Computed values

a (100)-oriented Mg2 N4 Si1 Sn1 surface (I-4) (9.4 Å slab) was studied in PBEsol, where its electron affinity equals 5.07 eV.

a (11-20)-oriented Al3 As4 Ga2 Sb1 surface (R3m) (4.1 Å slab) was studied in r2SCAN, where its electron affinity equals 3.66 eV.

Within PBEsol, a (110)-oriented Ba1 Bi1 Cl1 Sr1 surface (P4/mmm) (6.6 Å slab) is found to have an electron affinity of 2.72 eV.

A (11-20)-oriented surface of silver bismuth sulfide (AgBiS2) (R-3m) (8.0 Å slab) was studied in PBEsol, where its electron affinity equals 3.94 eV.

A (11-20)-oriented surface of magnesium germanium nitride (MgGeN2) (P3m1) (9.6 Å slab) was studied in HSE06+D3(BJ), where its electron affinity equals 3.65 eV.

Within LDA, a 2D form of In1 Sc1 Se3 (P3m1) (layer number N = 1) (remark: doubtful) is found to have an electron affinity of 4.26 eV.

A 2D form of Mo1 S1 Se1 (P-3m1) (layer number N = 1) was studied in r²SCAN+rVV10 (remark: doubtful), where its electron affinity equals 3.70 eV.

Within LDA, a (11-20)-oriented Al2 As1 P1 surface (R3m) (9.9 Å slab) is found to have an electron affinity of 4.76 eV.